First-principles data

## wurtzite AlN in P6₃mc, Li_Al–Ga_Al center, charge +1, spin 3/2, about Cs symmetry, nucleus: Al with 4 N at 1.87 to 1.89 Å, 3.81 Å from the atom with the most spin, mean of 2 alike
r2SCAN on HSE06 geometries results
quadrupole coupling constant CQ(²⁷Al): 3.17 MHz
atomic spin population (Voronoi partitioning): -0.003 electrons